DFT results

HISS gives WSTe [Cm, No. 8] a theoretical bandgap energy of 0.9 eV. DSH predicts that Al2GaB2P5 [Cm] (+3% uniaxial strain along [010]) has a theoretical bandgap energy of 1.5 eV. DFT (LDA) predicts that Zn5MgS4Se2 [P3m1, No. 156] has a theoretical bandgap energy of 1.5 eV. DFT (LDA) predicts that RhAu3 [Pm-3m, No. 221] has a theoretical bandgap energy of 0.0 eV. DFT-PBEsol predicts that CoIrMnSi [F-43m, No. 216] (at 12 gigapascals) has a theoretical bandgap energy of 0.0 eV. PBEsol+DMFT gives NiAs-type chromium monoselenide [P6_3/mmc, No. 194] (remark: not the ground state) a theoretical bandgap energy of 0.0 eV. DFT-r2SCAN gives Sn2Ge2STe3 [R3m, No. 160] a theoretical bandgap energy of 0.5 eV. DFT-PBEsol gives RhIrV [P6_3/mmc, No. 194] a theoretical bandgap energy of 0.0 eV. DFT-HSE06 gives AgLiP2 [C2/m, No. 12] a theoretical bandgap energy of 0.6 eV. PBE0@PBE predicts that LaKO2 [R-3m, No. 166] (at 5 gigapascals) has a theoretical bandgap energy of 6.0 eV. DFT-HSE06 predicts that Zr4CN2 [I4/mmm, No. 139] has a theoretical bandgap energy of 0.0 eV. DFT-HSE06 predicts that Sr3CaS4 [Cmmm, No. 65] has a theoretical bandgap energy of 3.4 eV.